DFT results

tetragonal Co₅Ga₄Al (space group P4/mmm), (101) face, 11.1-Å-thick slab / DFT (LDA) / work function Φ 4.19 eV
orthorhombic PdZn₅ (space group Amm2), (110) face, 7.0-Å-thick slab / TASK / work function Φ 4.30 eV
hexagonal ScIrSn (space group P-62m), (10-10) face, 19.5-Å-thick slab / vdW-DF-cx / work function Φ 3.79 eV
monoclinic Pt₇Sn₃ (space group C2/m), (100) face, 22.8-Å-thick slab / HISS / work function Φ 4.62 eV
monoclinic RhBi₂ (space group P2₁/c), (010) face, 13.6-Å-thick slab / HSEsol+SOC (remark: doubtful: this k-mesh is coarse for a metal) / work function Φ 4.29 eV
LaZn₂In, film with its surfaces parallel to the (001) planes, with a thickness of about 8 Å, orientation given in the ordered crystal's own axes / vdW-DF2 / work function Φ 3.43 eV
orthorhombic Sr₃PdP₄ (space group Immm), (100) face, 11.5-Å-thick slab / DFT (r2SCAN) / work function Φ 3.48 eV
indium bismuthide, film with its surfaces parallel to the (010) planes, approximately 8 Å thick, indexed in the ordered unit cell, with Tl on the outermost In sites / TASK (remark: doubtful: the run may have ended in a false, metastable or unconverged electronic or spin state) / work function Φ 3.78 eV
hexagonal Y₃Au₂Ag₃ (space group P-62m), (10-10) face, 12.8-Å-thick slab / hybrid DFT (HSE06) / work function Φ 3.45 eV
tetragonal MgNb₂Ir₃ (space group P4/mmm), (110) face, 4.1-Å-thick slab / DFT (r2SCAN) / work function Φ 4.25 eV
rhombohedral PdGaO₂ (space group R-3m), (11-20) face, 4.4-Å-thick slab / DFT (r2SCAN) / work function Φ 4.35 eV
orthorhombic CuSbSe (space group Pnma), (010) face, 10.2-Å-thick slab / DFT (PBEsol) / work function Φ 4.79 eV